Formula; Symmetry; System; Theory; Remark; Conduction band minimum below the vacuum level [eV]
monoclinic SnZnS2; Cm; sheet, 1-layer slab; rev-vdW-DF2; doubtful; 4.30
(11-20) rhombohedral SrPdF6 surface; R-3m; 3.6-Å-thick slab; DFT-PBEsol; -; 6.12
(110) tetragonal Na4InBr5 surface; I4/m; 13.5-Å-thick slab; DFT (LDA); -; 2.26
(010) orthorhombic MgVO3 surface; Cmcm; 20.3-Å-thick slab; DFT-PBEsol; -; 3.82